First-principles data

ThPt3B (space group P4mm) | r²SCAN | computed band-gap energy 0.00 eV
RbLi2Br3 (space group Immm) | HSE | computed band-gap energy 5.51 eV